First-principles data

| Compound | Space group | Theory | Result |
|---|---|---|---|
| C11H13N5O6 | P-1, triclinic | r2SCAN+rVV10 | hole mass (at 8° from [110]) 44 m_e |
| La2GeAt2 | R-3m, rhombohedral | r2SCAN+rVV10 | hole mass (in the ab plane) 0.78 m_e; hole mass (along c) 8.9 m_e |
| KAgPuCl6 | P-31c, trigonal | r2SCAN+rVV10 | hole mass (in the ab plane) 19 m_e |
| RbInS2 | I4/mcm, tetragonal | r2SCAN+rVV10 | hole mass (in the ab plane) 1.2 m_e; hole mass (along c) 1.5 m_e |
| LuCuO2 | R-3m | r²SCAN | hole mass (in the ab plane) 2.0 m_e; hole mass (along c) 6.8 m_e |
| C3H12N12O2 | P-1 | r2SCAN+rVV10 | hole mass (at 8° from b) 37 m_e |
| Tl2Pb2USe6 | C2/m, monoclinic | r2SCAN+rVV10 | hole mass (along b) 1.0 m_e; hole mass (at 12° from [10−1]) 1.4 m_e; hole mass (at 9° from [101]) 4.8 m_e |
| NaNd(SO4)2 | P-1 | r²SCAN | hole mass (at 6° from the normal to the ab plane) 3.7 m_e; hole mass (at 11° from [110]) 12 m_e; hole mass (at 17° from [1−10]) 45 m_e |
| KLiCoO3 | Cmcm, orthorhombic | r2SCAN+U | hole mass (along c) 6.1 m_e; hole mass (along a) 6.7 m_e; hole mass (along b) 11 m_e |
| Ag2(NH3)(N5)2 | P21/c | r²SCAN | hole mass (at 4° from [101]) 8.4 m_e; hole mass (along b) 8.5 m_e; hole mass (at 2° from [10−1]) 15 m_e |
| LiAc2MoO6 | P2_1/c, monoclinic | r2SCAN+U | hole mass (at 26° from the normal to the ab plane) 3.2 m_e; hole mass (along b) 3.6 m_e; hole mass (at 9° from [10−1]) 5.6 m_e |
| Ba2PtSnO6 | R-3m, rhombohedral | r²SCAN | hole mass (in the ab plane) 4.0 m_e; hole mass (along c) 4.0 m_e |
| Rb2SrSn2S4 | C2/m, monoclinic | r2SCAN+rVV10 | hole mass (along b) 0.27 m_e; hole mass (along a) 1.3 m_e; hole mass (normal to the ab plane) 14 m_e |
| caesium hexachloroniobate(V) (CsNbCl6) | C2/c, monoclinic | r2SCAN+rVV10 | hole mass (at 11° from [101]) 5.3 m_e; hole mass (along b) 11 m_e; hole mass (at 12° from [10−1]) 11 m_e |
| Sr3CoTaO7 | Aea2, orthorhombic | r2SCAN+U | hole mass (along a) 0.62 m_e; hole mass (along b) 0.63 m_e |
| CsNa2BS3 | Pmmn, orthorhombic | r2SCAN+rVV10 | hole mass (along a) 0.76 m_e; hole mass (along c) 1.1 m_e; hole mass (along b) 9.7 m_e |
| C7H12N12O4S | P-1 | r2SCAN+rVV10 | hole mass (at 31° from [1−11]) 6.0 m_e; hole mass (at 9° from [1−1−1]) 10 m_e; hole mass (at 26° from [11−1]) 32 m_e |
| Ba2Ni3O8 | C2/m, monoclinic | r2SCAN+U | hole mass (at 2° from a) 2.2 m_e; hole mass (along b) 2.9 m_e |
| TbDyCu2O2Se2 | P4mm | r²SCAN | hole mass (in the ab plane) 0.62 m_e; hole mass (along c) 2.9 m_e |
| MnSbTe2I | C2/m, monoclinic | r2SCAN+rVV10 | hole mass (along b) 0.69 m_e; hole mass (at 8° from [101]) 1.3 m_e; hole mass (at 23° from [10−1]) 2.9 m_e |
| Tl2YAcS4 | P2/m | r2SCAN+rVV10 | hole mass (at 3° from the normal to the ab plane) 0.25 m_e; hole mass (along b) 0.58 m_e; hole mass (at 3° from a) 0.60 m_e |
| Tl3UF8 | I4/mmm | r2SCAN+U | hole mass (in the ab plane) 2.7 m_e |
| LiCaOCl | P6_3mc, hexagonal | r²SCAN | hole mass (in the ab plane) 5.9 m_e; hole mass (along c) 46 m_e |
| MgCd2(PO4)2 | P-1, triclinic | r²SCAN | hole mass (at 4° from [1−11]) 2.6 m_e; hole mass (at 6° from [1−1−1]) 6.3 m_e; hole mass (at 17° from [110]) 13 m_e |